First-principles data

- gaseous CuCl(NH3), name: amminechlorocopper: binary-encounter-Bethe (BEB) theory on Hartree-Fock orbitals with an ωB97M-V threshold (remark: not checked against measurements; its ionization threshold is unsure; Hartree-Fock's electronic state may differ from DFT's) Maxwellian-averaged ionization rate coefficient at an electron temperature of 2 eV 4.7e-16 m³/s, Maxwellian-averaged ionization rate coefficient at an electron temperature of 3 eV 3e-15 m³/s, Maxwellian-averaged ionization rate coefficient at an electron temperature of 5 eV 1.6e-14 m³/s, Maxwellian-averaged ionization rate coefficient at an electron temperature of 10 eV 7e-14 m³/s
- amorphous SiO2 with 4.1 OH per nm², reaction O-H* + Ru(EtCp)2 → O-Ru(EtCp)* + EtCpH (Ru(EtCp)2 = bis(ethylcyclopentadienyl)ruthenium) at a full inhibitor layer of trimethoxy(phenyl)silane (bound by SiPh(OMe)3 + H* → SiC8H11O2* + CH4O; 2.1 per nm²), 1.45 nm² cell, gas at 10 Pa: transition-state theory on optB88-vdW//r2SCAN+rVV10 (remark: not checked against measurements; one patch of a glass that a learned potential made; the slab has a lower form; with estimated vibrations) log10 of the net rate per site in s⁻¹ at 150 °C, ignoring competing reactions -25.0, log10 of the net rate per site in s⁻¹ at 250 °C, ignoring competing reactions -20.9, log10 of the net rate per site in s⁻¹ at 350 °C, ignoring competing reactions -18.0
- precursor complex in the gas-phase ligand metathesis of NbI$_5$ with AlH$_3$ giving NbHI$_4$ and AlH$_2$I, singlet: r2SCAN-D4//ωB97X-D3(BJ) (remark: not checked against measurements) H(298 K) − ΣH(free reactants, 298 K) -42.4 kJ mol⁻¹
- HfF$_4$(100) with one added HfF$_4$ unit, reaction Hf* + 4 F* + Al(CH3)3(g) → HfF3(CH3)(g) + AlF(CH3)2(g) at the added Hf atom (originally bonded to 6 F), 1.52 nm² cell: RPBE//r2SCAN+rVV10 (remark: r2SCAN+rVV10 missed its lab check on which materials etch) overall ΔE per removed atom 0.02 eV
- amorphous In-Ga-Zn-O (In:Ga:Zn = 3:1:1), Zn atom (bonded to 4 O at 1.88 to 2.07 Å), defect-free, quenched sample 2: r2SCAN (remark: such values missed their lab check; a learned potential made the glass) nuclear quadrupole coupling constant C_Q of ⁶⁷Zn 22.8 MHz, EFG tensor asymmetry 0.88
- interstitial H near the interface of SiO$_2$ on the polar faces of 4H-SiC, 4.1 Å into the amorphous SiO2 from interface 2, the C face, (000-1), of 4H-SiC against SiO2, bonded to 1 O at charge +1, bonded to 1 Si at charge -1: TASK (remark: one site in one model; the same calculation in HSE06 missed its lab check) U_eff = E(q+1) + E(q−1) − 2E(q) at q = 0 -1.35 eV
- interstitial O$_2$ molecule in amorphous In-Ga-Zn oxide (In:Ga:Zn = 5:1:3), mean over sites beside voids, Fermi level at the conduction band minimum, against O2 gas: r2SCAN (remark: a learned potential made the glass; not checked against measurements, and a related check on crystals missed; without dispersion) defect formation energy E^f[X^q] for q = 0 0.66 eV, defect formation energy E^f[X^q] for q = -1 0.36 eV, defect formation energy E^f[X^q] for q = -2 0.47 eV
- Ru(10-11) slab with adsorbed atomic O: rev-vdW-DF2 (remark: this method missed its lab check) formation energy ΔE$_f$ with respect to gaseous H$_2$O and H$_2$ -0.72 eV
- N vacancy near the Si$_3$N$_4$/polar-Al$_{0.25}$Ga$_{0.75}$N interfaces, 1.4 Å into the Al0.25Ga0.75N from interface 1, the metal face, (0001), of Al0.25Ga0.75N against Si3N4, total charge +2, reaction: H in the N vacancy → the vacancy + H on a nearby anion: HSE06 + transition-state theory with a kT/h prefactor (remark: one path at one site in one model; the products have a lower arrangement; not checked against measurements) log10 k$_r$ (s⁻¹, ZPE-corrected, T = 125 °C) -0.5, log10 k$_r$ (s⁻¹, ZPE-corrected, T = 400 °C) 5.2
- reaction of adsorbed Mo(NH)Cl3 to form adsorbed Mo(HCl)NCl2 at the molybdenum/nitrogen-terminated (001) face of beta-phase Mo2N: harmonic transition-state theory on r2SCAN+rVV10//rev-vdW-DF2 (remark: the same calculation in rev-vdW-DF2 missed its lab check on barriers; a bond is so stretched that an adsorbate may be little more than its pieces; no saddle was found on the path) log10 of the reverse rate constant in s⁻¹ at 300 °C 12.4
- Nb5B6 (Cmmm), r2SCAN structure, axes a < c < b: HSE06 mean Fermi velocity v$_F$ 7.38 ×10⁵ m/s
- cubic NiAl (Pm-3m, #221), freestanding 1.21 nm thick membrane with (110) surface orientation, made, 6 atomic layers, with 8.6 Cl atoms/nm² adsorbed in an ordered layer on the top face: r2SCAN (remark: this method missed its lab check on elements' work functions) work function Φ averaged over both faces 4.76 eV
- non-crystalline Ga-Zn oxide of metal composition Ga:Zn = 1:5, O atom (bonded to 1 Ga and 2 Zn; 3.00 Å from the defect) at an O vacancy holding one H (charge +1; as H on metal; the missing O was bonded to 1 Ga and 3 Zn; nearest metals Zn at 1.5 Å, Zn at 2.1 Å, Zn at 2.1 Å, Ga at 2.4 Å and Zn at 3.4 Å): LAK on r2SCAN geometries (remark: such values missed their lab check; a learned potential made the glass; the sign means little, as η is near 1) nuclear quadrupole coupling constant C_Q of ¹⁷O -4.16 MHz
- the gas-phase ion-pair formation e⁻ + SnH2(C2H4) → SnH(C2H4)⁺ + H⁻ + e⁻: r2SCAN-D4//ωB97X-D3(BJ) (remark: not checked against measurements) 0 K thermochemical limit for the reaction 8.58 eV
- gaseous WF3(NH2), name: amidotrifluorotungsten: r2SCAN-D4//ωB97X-D3(BJ) (remark: not checked against measurements) IE_v 8.63 eV, IP_ad 7.54 eV, vertical EA 0.93 eV, adiabatic electron affinity (EA_a) 1.24 eV, vertical detachment energy of the anion 1.47 eV
- reaction Ru(tmm)(CO)2* → Ru(CO)2* + tmm* on Al-terminated RuAl(100), tmm: trimethylenemethane: optB88-vdW//rev-vdW-DF2 (remark: the same calculation in rev-vdW-DF2 missed its lab check; a bond is so stretched that an adsorbate may be little more than its pieces) energy barrier for the surface reaction from the adsorbed initial state 0.32 eV
- Ti-doped polar orthorhombic Hf$_{0.5}$Zr$_{0.5}$O$_2$ (Pca2₁) with Ti on 6.25% of cation sites, (111) film at +1% biaxial strain, one quasi-random Hf15Zr15Ti2O64 cell, uniform polarization reversal with oxygen crossing the cation planes, through Pbcm: r2SCAN (remark: not checked against measurements) switching barrier E$_b$ 161.8 meV per formula unit, E$_{reversed}$ − E$_{initial}$ (dopants fixed in place) 2.6 meV per formula unit, P$_s$ = ΔP/2 along the c axis 73.3 μC/cm2
- Ge segregated at the Σ5 (310)[001] symmetric tilt grain boundary in fcc Cu, substituting for Cu 2.7 Å from the boundary plane, one solute atom per 0.81 nm²: r2SCAN (remark: this method missed its lab check) impurity segregation energy with respect to the substitutional position in bulk Cu (negative = attractive) -0.09 eV
- the gas-phase dissociation Sr(allyl)2 → Sr(allyl) + allyl: PBE0-D3(BJ)//ωB97X-D3(BJ) (remark: not checked against measurements) ΔE$_{diss}$(0 K) 2.31 eV
- gas-phase DEA reaction SiH(SiH$_3$)$_2$ + e⁻ → Si(SiH$_3$)$_2$⁻ + H: PBE0-D3(BJ)//ωB97X-D3(BJ) (remark: not checked against measurements) 0 K thermochemical limit for the reaction 0.96 eV
- [SbF$_3$(H$_2$O)$_2$](aq), roughly square pyramidal, singlet: B3LYP-D4/C-PCM with no outer waters harmonic wavenumber of the highest-frequency mode 3826 cm^-1
- tetragonal Li$_2$AgSn$_2$ (I4$_1$/amd, #141), r2SCAN structure: PBEsol + Boltzmann transport with a constant mean free path (remark: the same calculation in r2SCAN missed its lab check) ordinary low-field Hall coefficient R$_H$ for B ∥ a at 295 K (negative for electrons) 8.43 ×10⁻¹⁰ m³/C, ordinary Hall coefficient R$_0$ in the low-field limit (T = 295 K, H ∥ c, negative for electrons) 4.46 ×10⁻¹⁰ m³/C, directionally averaged low-field Hall coefficient R$_0$ at T = 295 K 7.11 ×10⁻¹⁰ m³/C
- gas-phase reaction SiH2(NHtBu)2 + HF → SiHF(NHtBu)2 + H2: PBE0-D3(BJ) (remark: not checked against measurements; the barrier from the reactants' complex may be much higher) ΔH‡ (298 K), one step, relative to separated reactants 98.4 kJ mol⁻¹, entropy of activation at 298 K and 1 bar (elementary step, from separated reactants) -147 J/(mol K)
- surface reaction H$_2$(ads) + F(ads) → HF(ads) + H(ads) on Ir(111) bearing 7.8 preadsorbed F per nm², 1.03 nm² cell: optB88-vdW//rev-vdW-DF2 (remark: the same calculation in rev-vdW-DF2 missed its lab check on clean surfaces' barriers; it binds differently on the clean surface; the clean surface's value is doubtful) transition-state destabilisation relative to the clean surface, both energies referenced to the gas (positive = less stable) -0.31 eV
- the gas-phase reaction Ir(MeCp)(cod) → Ir(cyclo[CH2CH2CHCHCH2CHCHCH])(MeCp) + H, cod: 1,5-cyclooctadiene: a collision-limit estimate on PBE0-D3(BJ) with Lindemann falloff (remark: not checked against measurements) log₁₀ k$_{ub}$ (s⁻¹), upper bound at T = 300 °C and p(N$_2$) = 100 Pa -16.4
- transition state of the second step of aqueous silicon–nitrogen bond cleavage by HF$_2$⁻ in the silicon nitride model compound Si(NHSiH$_3$)$_2$(OH)–NHSiH$_3$, 3 further explicit waters, etchant at 1 mol/L, associative path; at this point: 2 H transfers: ωB97M-V/SMD//B3LYP-D4 WBI of the Si–N bond to the leaving group 0.59, IAO net charge q(Si) of the central atom 1.77 e, IAO charge q(N) of the leaving atom -1.07 e
- isolated slab with 6 metal-atom layers built from bulk antipolar Pbca Hf$_{0.5}$Zr$_{0.5}$O$_2$ in the (010) orientation, indexed on a 10.0 × 5.2 × 5.1 Å cell, Hf and Zr in alternate planes, at +1.5% biaxial strain, bare: r2SCAN+rVV10 (remark: not checked against measurements) average Bader charge per cation in cation layer 1 from the higher-E$_{vac}$ surface 2.58 e, average Bader charge per cation in cation layer 2 from the higher-E$_{vac}$ surface 2.67 e, average Bader charge per cation in cation layer 3 from the higher-E$_{vac}$ surface 2.68 e, average Bader charge per cation in cation layer 4 from the higher-E$_{vac}$ surface 2.68 e, average Bader charge per cation in cation layer 5 from the higher-E$_{vac}$ surface 2.67 e, average Bader charge per cation in cation layer 6 from the higher-E$_{vac}$ surface 2.59 e
- Cl-covered Pt(111) (0.9 Cl atoms per nm² on the terrace), etch step *PtCl2 + *Cl → PtCl3(g) (the Pt is an adatom, and takes Cl from the terrace), 1.07 nm² cell: r2SCAN+rVV10 (remark: its electronic state is in doubt; the open-shell product is less sure) ZPE correction to the reaction energy toward the non-interacting products -0.03 eV
- SO$_2$ on clean TiN(100), coverage 0.86 per nm², intact: r2SCAN+rVV10 closest bonding distance of adsorbate S to surface Ti 2.59 Å, closest bonding distance of adsorbate O to surface Ti 2.03 Å, largest change in S–O bond distance upon adsorption 0.163 Å
- wurtzite GaN, Pt$_{\mathrm{Ga}}$, net spin 2 μB at charge -1 and 1 μB at charge -2: HSE06 + one-dimensional multiphonon theory (remark: the carrier changes its orbital on the way; such values missed their lab check badly, and real capture can be far faster) direct non-radiative multiphonon capture cross-section for electrons at room temperature, defect initially in charge state -1 7.2e-19 cm², direct non-radiative multiphonon capture cross-section for electrons at 150 K, defect initially in charge state -1 7.9e-21 cm², direct non-radiative multiphonon capture cross-section for electrons at 450 K, defect initially in charge state -1 4e-18 cm², direct multiphonon electron capture coefficient at room temperature for the defect in charge state -1 1.9e-11 cm³/s, E$_a$ of the electron capture cross section around 300 K, defect initially in charge state -1 0.13 eV
- anatase TiO2 with 1 P for Ti and 1 N for O in 8 formula units, lowest arrangement found, stress-free, space group P1, the ideal anatase cell's axes a ≤ b: PBEsol on r2SCAN+rVV10 geometries (remark: not checked against measurements) a-axis Born effective charge averaged over the O atoms -2.99 e, average Born effective charge of O along the b axis -2.86 e, average Born effective charge of O along the c axis -2.60 e, a-axis Born effective charge averaged over the N atoms -4.17 e, average Born effective charge of N along the b axis -1.19 e, average Born effective charge of N along the c axis -3.25 e
- the gas-phase reaction Zr(SiMe3)Cl3 → ZrCl3 + SiMe3: CCSD(T)//PBE0-D3(BJ) (remark: not checked against measurements) DH_298 (bond dissociation enthalpy) 235.8 kJ mol⁻¹